Computed values

Ti2AlN in P63/mmc, vacancy-assisted tantalum migration, replacing aluminum, with an aluminum-site vacancy as its partner by RPBE on r2SCAN geometries (remark: not checked against measurements) -> solute-vacancy binding energy (positive if they attract) 0.02 eV
ditungsten carbide (W2C) in P-31m, vacancy-assisted magnesium migration, replacing tungsten, with a tungsten-site vacancy as its partner by PBEsol on r2SCAN geometries (remark: not checked against measurements) -> solute-vacancy binding energy (positive if they attract) 0.06 eV
WC in P-6m2, Ir migration by the vacancy mechanism, on C's site, paired with a vacancy of C by optB86b-vdW on r2SCAN geometries (remark: not checked against measurements; the host rearranges differently round the pair and the lone vacancy) -> solute-vacancy binding energy (positive if they attract) 1.42 eV
Ni2Al3 in P-3m1, vacancy-assisted germanium migration, starting from Ge_Ni + V_Ni, lowest-energy pair with Ge moved to the Al site by r²SCAN (remark: not checked against measurements; the host rearranges differently round the pair and the lone vacancy) -> solute-vacancy binding energy (positive if they attract) 0.24 eV